We ran TASK on r2SCAN geometries on β-Ga$_2$O$_3$:I (C2/m) with [I] = 1.6×10²¹ cm⁻³ (2.78% of the O sites) (periodic array of neutral dopants, site beside 3 Ga (1 of them tetrahedral), at the undoped r2SCAN lattice, no spin-orbit coupling) (remark: not checked against measurements; forms that distort the whole host were lower) and found that its impurity scattering potential for electrons (rms matrix element times cell volume) at q = 0.67 Å⁻¹ and 1.21 eV from the conduction band edge is 94 eV Å³.

When SiC (polytype 3C, space group F-43m, dopant Sb, C-site dopant occupancy 6.25%, concentration 3.0×10²¹ cm⁻³) (neutral dopants in a periodic supercell, undoped r2SCAN lattice parameters, without SOC) is calculated with HSE06 on r2SCAN geometries (remark: not checked against measurements), the impurity scattering potential for electrons (rms matrix element times cell volume) at q = 1.44 Å⁻¹ and 0.00 eV from the conduction band edge is 140 eV Å³.